DFT results

At the optB88-vdW//rev-vdW-DF2 level, the dissociation of adsorbed CCHCHO into adsorbed CCHCO and H on Co(0001) (remark: not checked against measurements) shows a reaction energy for separately adsorbed reactants and products of 0.14 eV.

At the r²SCAN ΔSCF on r²SCAN+rVV10 geometries level, a surface Co atom (bonded to 7 Si; 0.7 Å below the surface's top heavy atom; one of 9 alike) of uncovered (111) face of CoSi2 with a terminal silicon–cobalt–silicon trilayer (remark: its lab check passed, but had no case like this) shows a Co 2p3/2 CLS relative to the substrate component of -0.30 eV, an initial-state contribution to the Co 2p3/2 core-level shift relative to the substrate peak of -0.14 eV and a final-state relaxation term in BE(Co 2p3/2) − BE(substrate Co 2p3/2) of -0.16 eV.

According to r2SCAN, the 30° Shockley partial in Ge (#227) (Burgers vector 1/6⟨112⟩, line along ⟨110⟩, glide plane (111), core structure: glide set, with its core atoms paired along the line, dipole array with cores 19 Å apart) (remark: the same calculation in HSE06 missed its lab check) has a highest occupied level relative to the bulk VBM (bulk band gap 0.34 eV) of 0.09 eV and a LUMO energy above the bulk valence-band edge, with a bulk bandgap of 0.34 eV of 0.22 eV.

At the r²SCAN+rVV10 level, the reaction O-H* + HfCp2Cl2 → O-Hf(C5H5)2Cl* + HCl (HfCp2Cl2 = dichlorobis(cyclopentadienyl)hafnium) on hydroxylated m-ZrO2(-111) with 4.5 bridging OH/nm² (supercell area of 1.33 nm²) shows a length of the Hf-O bond created by the reaction, measured in the product of 1.91 Å.